DFT results

Crystal	Space group	Theory	Result
Ag5 Se3 Tl1	No. 125	DFT-PBE	crystallographic density Dx 8.02 g cm⁻³; energy relative to competing phases 13 meV atom⁻¹; cohesive energy Ec 2.63 eV/atom; DOS at the Fermi level 0.12 per eV per atom
Be1 Ru2 V1	No. 225	DFT-r2SCAN	crystallographic density Dx 8.98 g cm⁻³; cohesive energy Ec 5.67 eV/atom; DOS at the Fermi level 0.77 per eV per atom
Ca12 Ni2 Pb3	No. 139	DFT-r2SCAN	crystallographic density Dx 3.87 g cm⁻³; energy relative to competing phases 53 meV atom⁻¹; cohesive energy Ec 2.87 eV/atom; DOS at the Fermi level 0.30 per eV per atom
Cl4 Fe2 Mg1 Te1	No. 5	r2SCAN+U+rVV10	crystallographic density Dx 3.75 g cm⁻³
Ni2Sb3Te	P21	DFT-r2SCAN	crystallographic density Dx 8.11 g cm⁻³; energy relative to competing phases 41 meV atom⁻¹; cohesive energy Ec 3.38 eV/atom; DOS at the Fermi level 0.43 per eV per atom
I2 Nb1 O4 Ta1	No. 6	DFT-r2SCAN	crystallographic density Dx 6.20 g cm⁻³; energy relative to competing phases 7 meV atom⁻¹; cohesive energy Ec 5.78 eV/atom
Gd3Ag2Al7	R-3m	DFT-r2SCAN	crystallographic density Dx 6.19 g cm⁻³; energy relative to competing phases -30 meV atom⁻¹; cohesive energy Ec 4.07 eV/atom; DOS at the Fermi level 0.34 per eV per atom
NbVC2	R-3m	DFT-r2SCAN	crystallographic density Dx 6.87 g cm⁻³; energy relative to competing phases 84 meV atom⁻¹; cohesive energy Ec 7.12 eV/atom; DOS at the Fermi level 0.39 per eV per atom
As3 Gd4 Na1 S2	No. 166	r2SCAN+rVV10	crystallographic density Dx 6.35 g cm⁻³; energy relative to competing phases 74 meV atom⁻¹; cohesive energy Ec 5.19 eV/atom; DOS at the Fermi level 0.05 per eV per atom
Mn(AsF6)F2	C2	r2SCAN+U+rVV10	crystallographic density Dx 3.93 g cm⁻³; energy relative to competing phases 62 meV atom⁻¹
Na1 Rb1 Se2 Sn1	No. 62	r2SCAN+rVV10	crystallographic density Dx 4.09 g cm⁻³; energy relative to competing phases 14 meV atom⁻¹; cohesive energy Ec 3.20 eV/atom
Cl6 Ni1 Pd1	No. 148	r2SCAN+rVV10	crystallographic density Dx 3.92 g cm⁻³; energy relative to competing phases 41 meV atom⁻¹; cohesive energy Ec 2.88 eV/atom
Co3 Fe2 Sc1	No. 191	DFT-r2SCAN	crystallographic density Dx 6.89 g cm⁻³; energy relative to competing phases 99 meV atom⁻¹; cohesive energy Ec 4.74 eV/atom; DOS at the Fermi level 0.49 per eV per atom
Br1 F2 Mo1	No. 141	r2SCAN+U	crystallographic density Dx 3.67 g cm⁻³; energy relative to competing phases 30 meV atom⁻¹
Hg1 Pr1 Te3 Tl1	No. 62	r2SCAN+rVV10	crystallographic density Dx 7.62 g cm⁻³; energy relative to competing phases 5 meV atom⁻¹
K1 Pt5 Si3	No. 63	DFT-r2SCAN	crystallographic density Dx 11.58 g cm⁻³; cohesive energy Ec 5.47 eV/atom; DOS at the Fermi level 0.31 per eV per atom
O4 Sb1 Sc1	No. 13	DFT-PBE	crystallographic density Dx 5.31 g cm⁻³; energy relative to competing phases -118 meV atom⁻¹; cohesive energy Ec 5.50 eV/atom
Cs1 O2 Tl1	No. 92	r2SCAN+rVV10	crystallographic density Dx 7.30 g cm⁻³; energy relative to competing phases 8 meV atom⁻¹; cohesive energy Ec 3.34 eV/atom
Cr1 Mn2 O6 Sb1	No. 146	DFT-PBE	crystallographic density Dx 5.47 g cm⁻³; energy relative to competing phases 120 meV atom⁻¹; cohesive energy Ec 4.85 eV/atom
F4 Fe1 Li1	No. 71	r2SCAN+U	crystallographic density Dx 3.02 g cm⁻³; energy relative to competing phases 71 meV atom⁻¹
NaCo2OsO6	Fdd2	r2SCAN+U	crystallographic density Dx 6.34 g cm⁻³; energy relative to competing phases 164 meV atom⁻¹
Ag1 Cl6 Cs2 Mn1	No. 225	r2SCAN+rVV10	crystallographic density Dx 4.08 g cm⁻³; cohesive energy Ec 3.36 eV/atom; DOS at the Fermi level 0.128 per eV per atom
Br3 Cs1 Sn1	No. 14	r2SCAN+rVV10	crystallographic density Dx 4.30 g cm⁻³; energy relative to competing phases 0 meV atom⁻¹; cohesive energy Ec 3.09 eV/atom
Ca1 F5 Li3	No. 63	DFT-r2SCAN	crystallographic density Dx 2.88 g cm⁻³; energy relative to competing phases 41 meV atom⁻¹; cohesive energy Ec 4.73 eV/atom